Task: estimate the RPBE//rev-vdW-DF2 result for the reaction Ru(PhEt)(chd)* → Ru(cyclo[C(CHCH3)CHCHCHCHCH])(chd)* + H* on Ru(0001) precovered with 0.6 PhEt per nm² (1.59 nm² cell, PhEt: ethylbenzene, chd: 1,3-cyclohexadiene).
Answer: change in transition-state energy from the clean surface, with both energies relative to the gas 0.43 eV

Task: estimate the RPBE//rev-vdW-DF2 result for the elementary step N2H4* → NH2NH* + H* on Mo(110) precovered with 1.7 cyclopentadienyl groups per nm² (surface cell area 1.75 nm²) (remark: the clean surface's cell may differ in width).
Answer: change in transition-state energy from the clean surface, with both energies relative to the gas 0.30 eV